DFT results

With DFT (r2SCAN), we obtain for the (102) face of CaP₂Si [#92] (2 Ca (out of Ca₃Si) termination above Si (out of Ca₃Si) and P and, on the other side, P termination above 3 Ca (out of Ca₃Si), CaSi (out of Ca₃Si) and P) a surface energy averaged over both terminations of 0.78 J m-2 and an average of the principal surface stresses (mean of both faces, tension positive) of -0.2 N/m.

With r2SCAN+rVV10, we obtain for AgAuO2 [C2/m] a minimum gold–oxygen bond distance d_min of 2.02 Å and a minimum silver–oxygen bond distance d_min of 2.18 Å.